{"formula": "Sr2GaRuO6", "sg": "C2/m", "xc": "r2SCAN meta-GGA", "largest atomic moment [μB]": 1.53, "magnetisation [T]": 0.00, "lead of parallel spins over the best other order [meV per magnetic atom]": -45}
{"formula": "EuMn2B6", "sg": "Immm", "xc": "r2SCAN meta-GGA", "largest atomic moment [μB]": 6.61, "magnetisation [T]": 0.00, "size of the spin polarisation at Fermi level [%]": 0.00, "lead of parallel spins over the best other order [meV per magnetic atom]": -115}
{"formula": "ZnVO3", "sg": "C2/c", "xc": "r2SCAN+U", "remark": "the magnetic order is undecided", "largest atomic moment [μB]": 0.82, "magnetisation [T]": 0.22, "lead of parallel spins over the best other order [meV per magnetic atom]": 1}
{"formula": "Gd2HgS4", "sg": "Fd-3m", "xc": "r2SCAN meta-GGA", "remark": "the magnetic order is undecided", "largest atomic moment [μB]": 6.96, "magnetisation [T]": 0.00, "lead of parallel spins over the best other order [meV per magnetic atom]": -2}
{"formula": "V12Ge3P", "sg": "Pmmm", "xc": "r2SCAN meta-GGA", "remark": "the magnetic order is undecided", "largest atomic moment [μB]": 0.07, "magnetisation [T]": 0.04, "size of the spin polarisation at Fermi level [%]": 16, "lead of parallel spins over the best other order [meV per magnetic atom]": 0.0}
{"formula": "Sr4Cu2O7", "sg": "C2/m", "xc": "r2SCAN+U", "largest atomic moment [μB]": 0.34, "magnetisation [T]": 0.00, "size of the spin polarisation at Fermi level [%]": 0.00, "lead of parallel spins over the best other order [meV per magnetic atom]": -7}
{"formula": "Mn12Ge4N3", "sg": "P4/m", "xc": "r2SCAN meta-GGA", "remark": "the magnetic order is undecided", "largest atomic moment [μB]": 3.48, "magnetisation [T]": 0.00, "size of the spin polarisation at Fermi level [%]": 0.00, "lead of parallel spins over the best other order [meV per magnetic atom]": -177}
{"formula": "SmCrO3", "sg": "Pnma", "xc": "r2SCAN meta-GGA", "remark": "4f moments left out", "largest atomic moment [μB]": 2.34, "magnetisation [T]": 0.00, "lead of parallel spins over the best other order [meV per magnetic atom]": -48}